r2SCAN meta-GGA run on Tl2O (P-3m1) finished: electronic permittivity = 11.81
r2SCAN meta-GGA run on LiBiCl4 (P2/c) finished: electronic permittivity = 3.85
r2SCAN meta-GGA run on F2 Li1 (C2/m) finished: electronic permittivity = 2.28
r2SCAN meta-GGA run on Cs1 Li1 O4 W1 (P63) finished: electronic permittivity = 2.51, lowest optical vibration at Γ = 23 cm⁻¹, highest vibration at Γ, with the longitudinal shift = 970 cm⁻¹
r2SCAN meta-GGA run on K2TiS3 (Cmcm) finished: electronic permittivity = 4.71, lowest optical vibration at Γ = 19 cm⁻¹, highest vibration at Γ, with the longitudinal shift = 498 cm⁻¹
r2SCAN meta-GGA run on Cl4 I1 Li1 (P-1) finished: electronic permittivity = 3.92
HSE06 hybrid DFT run on As2 Cu1 Lu1 Mg1 (P3m1) finished: electronic permittivity = 11.53, lowest optical vibration at Γ = 81 cm⁻¹, highest vibration at Γ, with the longitudinal shift = 338 cm⁻¹
r2SCAN meta-GGA run on Cu3 O4 V1 (I-42m) finished: electronic permittivity = 10.19
r2SCAN meta-GGA run on Nd2Ti2O5Se2 (I4/mmm) finished: electronic permittivity = 6.90, lowest optical vibration = -48 cm⁻¹, highest vibration at Γ, with the longitudinal shift = 1018 cm⁻¹, largest principal refractive index = 2.65, largest principal Born charge of Ti = 7.97 e
r2SCAN meta-GGA run on Ge1 O6 Si2 (C2) finished: electronic permittivity = 2.54, lowest optical vibration at Γ = 64 cm⁻¹, highest vibration at Γ, with the longitudinal shift = 1196 cm⁻¹
r2SCAN meta-GGA run on Ga3 Si6 Tc5 Zn1 (Cm) finished: electronic permittivity = 20.16, lowest optical vibration at Γ = 130 cm⁻¹, highest vibration at Γ, with the longitudinal shift = 470 cm⁻¹
r2SCAN meta-GGA run on Al2 F12 Na3 Sc1 (C2) finished: electronic permittivity = 1.80, lowest optical vibration = 53 cm⁻¹, highest vibration at Γ, with the longitudinal shift = 760 cm⁻¹, polar coupling factor 1/ε∞ − 1/ε0 = 0.434
HSE06 hybrid DFT run on F6 In2 Si1 (Fm-3m) finished: electronic permittivity = 2.59, lowest optical vibration at Γ = 23 cm⁻¹, highest vibration at Γ, with the longitudinal shift = 766 cm⁻¹
r2SCAN meta-GGA run on H1 Rb1 (P63/mmc) finished: electronic permittivity = 2.31, lowest optical vibration at Γ = 53 cm⁻¹, highest vibration at Γ, with the longitudinal shift = 731 cm⁻¹, mean frequency of the polar vibrations = 474 cm⁻¹
HSE06 hybrid DFT run on O7 Pb2 Ta2 (Ima2) finished: electronic permittivity = 5.32, lowest optical vibration at Γ = 0 cm⁻¹, highest vibration at Γ, with the longitudinal shift = 890 cm⁻¹
r2SCAN meta-GGA run on B2 Be1 S4 (Pna21) finished: electronic permittivity = 6.02, lowest optical vibration at Γ = 120 cm⁻¹, highest vibration at Γ, with the longitudinal shift = 791 cm⁻¹, mean frequency of the polar vibrations = 557 cm⁻¹